DFT results

Compound  Space group  Case  Method  Remark  Result
polar orthorhombic (Pca21) Hf0.5Zr0.5O2 with Mg on 3.12% of the cation sites and compensating vacancies on 1.56% of the O sites  -  (111) film at -1% biaxial strain, one quasi-random Zr16Hf15MgO63 cell, single domain, axis 1 the long one and 3 along the polarization as counted from fluorite  r²SCAN  not checked against measurements  elastic constant C44 86 GPa; elastic constant C55 84 GPa; elastic constant C66 122 GPa
Ru atom dissolved interstitially in amorphous Ta2O5  -  charge 0, mean over cells  r²SCAN  not checked against measurements; a learned potential made the glass  barrier to migrate 10 Å from its lowest site 2.17 eV
the gas-phase reaction BH2F → BH2 + F  -  -  a collision-limit estimate on ωB97M-V//PBE0-D3(BJ)  not checked against measurements  log10 of an upper bound on the high-pressure rate constant in s⁻¹ (200 °C) -61.5; log10 of an upper bound on the high-pressure rate constant in s⁻¹ (300 °C) -47.8; log10 of an upper bound on the high-pressure rate constant in s⁻¹ (400 °C) -38.1
wurtzite Zn0.67Mg0.33O doped with Hf (2.08% of cation sites), charge-compensated by cation vacancies (2.08% of cation sites)  -  stress-free, one quasi-random Zn30Mg16HfO48 cell  GGA-PBEsol  the same calculation in r2SCAN+rVV10 missed its lab check  optical permittivity perpendicular to c 4.06; optical permittivity along c 4.16
Mg and Hf co-doped wurtzite AlN (16.7% and 16.7% of cation sites, respectively)  -  (0001) film at +3% biaxial strain, one quasi-random Al32Mg8Hf8N48 cell  r²SCAN+rVV10  -  mean Born effective charge of N (perpendicular to c) -2.64 e; mean Born effective charge of N (along c) -2.94 e
amorphous organosilica (SiCOH) with a quarter of its siloxane linkages replaced by Si-CH2-Si (represented by Si32C16O48H32)  -  reaction Si-O + H2O → Si-OH + H-O of one molecule with one Si-O bond, at one 1.64 Å bond picked as typical, with the attacked Si bonded to 2 O and 2 C, and the leaving O to 2 Si at an angle of 131° to the bond  r²SCAN+rVV10  the glass is a bond-switching model; the highest of 2 saddles; rough, as the saddle's unstable mode wasn't resolved  zero-point correction to the transition-state energy (relative to the free gas and the empty glass) 0.07 eV
native oxide of tungsten, modeled as amorphous WO3 with 4.1 OH per nm²  -  MoO2Cl2 adsorbed, 1.46 nm² cell  ωB97M-V//r²SCAN+rVV10  not checked against measurements; one patch of a glass that a learned potential made  molecular adsorption energy (negative if bound) -0.83 eV
hydroxylated m-HfO2(-111) slab with 2.3 singly coordinated and 2.3 bridge-bonded OH groups per nm² of surface  -  F atom (bonded to C; one of 6 alike) of intact adsorbed octafluorocyclobutane, coverage 0.76 per nm²  r²SCAN ΔSCF on r²SCAN+rVV10 geometries  its lab check passed, but had no case like this  core-level F 1s binding energy (from the vacuum level of the adsorbate-free surface, calibrated to one measured line) 694.31 eV
a-InGaZnO4 cooled at a rate of 270 × 10¹² K/s  -  O atom (bonded to 1 In, 1 Ga and 1 Zn; 2.89 Å from the defect) at an O vacancy (charge 0; the missing O was bonded to 1 In, 1 Ga and 1 Zn; nearest metals Ga at 1.6 Å, In at 2.4 Å, Zn at 2.5 Å, Zn at 2.8 Å and In at 3.0 Å)  r²SCAN  not checked against measurements; a learned potential made the glass; it may ionize in a larger cell; with the core hole its sign may differ  initial-state O 1s binding-energy shift (relative to its element's mean in the defect-free film) -0.08 eV; initial-state O 1s binding-energy shift (relative to the same atom without the defect) -0.07 eV
gas-phase DEA channel Sn(OH)4 + e⁻ → Sn(OH)3 + OH⁻  -  -  PBE0-D3(BJ)//ωB97X-D3(BJ)  not checked against measurements  thermochemical threshold energy at 0 K 2.02 eV
amorphous gallium zinc oxide with an atomic Ga:Zn ratio of 1:1  -  O atom (bonded to 2 Ga and 1 Zn at 1.83 to 1.99 Å), defect-free, quenched sample 2  LAK on r²SCAN geometries  such values missed their lab check; a learned potential made the glass  quadrupole coupling C_Q of ¹⁷O -4.44 MHz
homogeneous gas-phase reaction of MoO2F2 with SiH3N(CH3)2 producing MoO2(N(CH3)2)F with release of SiH3F  -  -  ωB97X-D3(BJ)  -  activation entropy at 298 K and 1 bar (from separated reactants, singlet path) -199.4 J/(mol K); zero-point contribution to the activation enthalpy (from separated reactants, singlet path) 8.5 kJ/mol
the gas-phase dissociative electron attachment e⁻ + Ru(NH2)3 → Ru(NH2)2 + NH2⁻  -  -  CCSD(T)//ωB97X-D3(BJ)  not checked against measurements; a ground state's spin is unsure  thermochemical threshold energy at 0 K 2.61 eV
amorphous Si3N4 with 4.3 NH2 and 4.3 NH per 100 Å² of surface  -  reaction N-H* + MoCl5 → N-MoCl4* + HCl at a full inhibitor layer of benzoic acid (bound by PhCOOH + NH2* → C7H5O2* + NH3; 4.3 per nm²), 1.16 nm² cell  r²SCAN+rVV10  an unconfirmed saddle; one patch of a glass that a learned potential made; the slab has a lower form  reacting Mo-N distance at the transition state 1.93 Å; reacting N-H distance at the transition state (shorter of two) 1.04 Å; reacting N-H distance at the transition state (longer of two) 3.12 Å; reacting Mo-Cl distance at the transition state 2.54 Å; reacting H-Cl distance at the transition state 2.72 Å
N at the (530)[001] Σ17 symmetric tilt GB in bcc Mo  -  one solute atom per 0.87 nm²  GGA-PBEsol  only its sign in r2SCAN was checked against measurements  Rice-Wang change in the work of separation per solute atom (negative if embrittling) (solute left where the cleavage finds it) -0.59 eV
Ti  P6_3/mmc  interstitial O at the I2 stacking fault on (0001)  PBEsol on r²SCAN geometries  not checked against measurements; the reference site may not be converged  segregation energy (on the lowest site in the fault, negative if bound) -0.102 eV